First-principles data

According to PBE0-D3(BJ)/SMD//B3LYP-D4, the aqueous oxidation of the Si-Ge bond of Si(GeH3)(OH)2-GeH3 (a cluster model of SiGe) by HO2⁻ (6 further explicit waters, etchant at 1 mol/L, multistep oxidation) (remark: this method missed its lab check; ωB97M-V's barriers for Ge and SiGe are far above those from measured etch rates) has a free energy of activation ΔG_act (25 °C, max. rise from reactants or any prior minimum) of 47.5 kJ mol⁻¹ and a log10 of the reaction rate per bond in 1/s from the Eyring equation at 25 °C with 1 M etchant of 4.5. According to DD-PBE0 on HSE06 geometries, a substitutional fluorine impurity at the oxygen site adjacent to a substitutional lutetium impurity at the hafnium site in monoclinic hafnium oxide (space group P21/c) (charge -1, spin 1/2, on the O site with 3 Hf at a mean 2.08 Å, about C1 symmetry, nucleus: Lu with 6 O at 2.14 to 2.32 Å and 1 F at 2.23 Å, part of the defect, 4.22 Å from the atom with the most spin) (remark: the isotropic part lacks core polarization) has a ¹⁷⁵Lu isotropic hyperfine coupling constant A_iso of -0.20 MHz and an anisotropic ¹⁷⁵Lu hyperfine constant b (A∥ = a + 2b) of 0.14 MHz. At the harmonic transition-state theory on optB88-vdW//rev-vdW-DF2 level, the reaction HCl* → Cl* + H* on Al/Cu-terminated θ-CuAl2(101) (remark: the same calculation in rev-vdW-DF2 missed its lab check on barriers) shows a lg(k_fwd/s⁻¹) at 200 °C of 11.5, a lg(k_fwd/s⁻¹) at 300 °C of 11.6, a lg(k_fwd/s⁻¹) at 400 °C of 11.6, a log10 k_b (s⁻¹ per site, unit coverages) at 300 °C of -0.9 and a log10 of the probability of reaction per surface impingement from the gas at 300 °C of -0.3. According to rev-vdW-DF2, a single Ti adatom on bare rutile TiO2(110) (unreacted with the surface) (remark: the same calculation in r2SCAN+rVV10 missed its lab check; the intact adatom is only metastable; depends on the slab's thickness) has an energy released on adsorbing a free atom from vacuum (positive if exothermic) of 5.77 eV. According to PBEsol on HSE06 geometries, a substitutional platinum impurity at the magnesium site in B1 magnesium oxide (charge -1, spin 1/2, about D4h symmetry, nucleus: Pt with 6 O at 2.24 to 2.45 Å, part of the defect and with the most spin) has a Voronoi spin population of the atom of 0.690 electrons. At the r²SCAN+rVV10 level, the reaction Si-CH3 + H2S → Si-SH + CH4 of one molecule with one Si-CH3 bond in porous organosilicate glass (SiCOH) with two methyl groups to three Si (modelled as Si27C18O45H54) (at one 1.84 Å bond picked as typical, with the attacked Si bonded to O at 1.62, O at 1.62, O at 1.64 and C at 1.84 Å, and the leaving C to H at 1.09, H at 1.09, H at 1.10 and Si at 1.84 Å at angles of 111°, 111° and 111° to the bond, in the product) (remark: the glass is a bond-switching model) shows a QTAIM charge of the attacked Si center of 3.13 e and a QTAIM charge of the molecule's S atom of -0.69 e. At the r²SCAN level, P-doped GaSb (F-43m, 5.5×10²⁰ cm⁻³, 3.12% of Sb sites substituted) (dopants: neutral and periodic, lattice: undoped r2SCAN+rVV10, site symmetry: -43m) (remark: not checked against measurements) shows an interatomic distance from P averaged over its first nearest neighbors (1NN) of 2.436 Å, a deviation of the phosphorus position from the ideal site of 0.00 Å and a mean nearest-neighbour distance at the substitution site in the pristine host of 2.643 Å. At the RPBE on r²SCAN geometries level, dissolved Be in Ta (space group Im-3m) (remark: the same calculation in r2SCAN missed its lab check) shows an equilibrium interstitial diffusion activation energy Q, measured from its lowest-energy site of 1.71 eV. At the HSE06 on r²SCAN geometries level, N_Si at a 30° Si-core Shockley partial on the (0001) basal plane of hexagonal SiC (silicon carbide) (space group P63mc) (4H polytype, Burgers vector 1/3⟨1-100⟩, line along ⟨11-20⟩, glide plane (0001), core structure: glide set, with its core atoms paired along the line, one defect per 12.3 Å of line) (remark: the same calculation in r2SCAN missed its lab check in Si) shows a defect–dislocation interaction energy, attraction counted as positive, Fermi energy 0.72 eV above the valence band edge of 2.88 eV and a defect–dislocation interaction energy, attraction counted as positive, Fermi energy 2.96 eV above the valence band edge of 3.40 eV. At the PBE0-D3(BJ)//ωB97X-D3(BJ) level, the gas-phase protolysis SnH3Cl + H2 → SnH4 + HCl (remark: the same calculation in ωB97M-V missed its lab check on activation energies) shows an enthalpy of activation at 298 K (singlet pathway, from separated reactants) of 174.8 kJ mol⁻¹. According to vdW-DF2, ZrCl4 adsorbed on the clean Re(0001) surface (adsorbed without dissociation, 0.95/nm²) (remark: the same calculation in r2SCAN+rVV10 missed its lab check) has an E_ads (negative for stable adsorption) of -1.12 eV. According to DD-PBE0 on HSE06 geometries, a substitutional technetium impurity at the silicon site in beta-silicon nitride (space group P63/m) (charge +1, spin 1, about Cs symmetry, nucleus: Si with 4 N at 1.71 to 1.75 Å, 2.95 Å from the atom with the most spin) (remark: the isotropic part lacks core polarization) has an isotropic ²⁹Si hyperfine parameter A_iso of -16.5 MHz and a b(²⁹Si) (A∥ = a + 2b) of -1.37 MHz. At the r²SCAN level, a substitutional platinum impurity at the aluminum site in wurtzite aluminum nitride (space group P63mc) (M_tot = 2 μ_B at q = +1, M_tot = 3 μ_B at q = 0) (remark: such values missed their lab check) shows a reorganisation energy λ for q = +1, starting at the q = 0 equilibrium geometry of 0.66 eV, a Huang–Rhys factor in charge state +1, starting from the geometry of charge state 0 of 24, an effective harmonic phonon energy of the q = +1 potential energy curve in the +1/0 configuration coordinate diagram of 21 meV, a reorganisation energy λ for q = 0, starting at the q = +1 equilibrium geometry of 0.79 eV, a Huang–Rhys factor in charge state 0, starting from the geometry of charge state +1 of 27 and an effective harmonic phonon energy of the q = 0 potential energy curve in the +1/0 configuration coordinate diagram of 23 meV. According to DD-PBE0, O interstitial in amorphous InGaZnO4 (cooling rate 3 K/ps) (remark: a learned potential made the glass; not checked against measurements, and a related check on crystals missed) has a σ of ε(0/-2) over sites of 0.21 eV and a standard deviation of ε(0/-2) − E_VBM across sites of 0.18 eV. According to PBEsol ΔSCF on r²SCAN geometries, a Ta atom (bonded to 1 O at 2.03 Å and 4 N at 2.15 to 2.27 Å; 2.3 Å from the defect's centre; in the electrode's outer plane) at an N vacancy (in the electrode's outer plane) in a stack of TaN(001)/a-Al2O3/TaN(001) stack with 4.8 extra O atoms per nm² (remark: atoms' shifts narrowly missed their lab check; one small model of the interface; the stack has a lower, rebuilt form) has a ΔBE (Ta 4f, Fermi-referenced solid minus vacuum-referenced TaF5 gas) of -11.54 eV, a Ta 4f XPS peak shift on the binding-energy scale, measured from the mean position inside the defect-free electrode of -0.26 eV, a Ta 4f core-level shift in the initial-state approximation, relative to the average for atoms inside the electrode in the absence of the defect of -0.24 eV and a core-hole relaxation part of the Ta 4f chemical shift with respect to the average line inside the electrode in the pristine structure of -0.02 eV. At the HISS level, an O vacancy with added H near the interface of GeO2 on Ge(001) (0.4 Å into the amorphous GeO2 from interface 1) (remark: one site in one model; the passivant doesn't stay bonded at the defect; the same calculation in HSE06 missed its lab check) shows a thermodynamic transition level ε(+1/-1) relative to the Ge valence band maximum of 0.63 eV.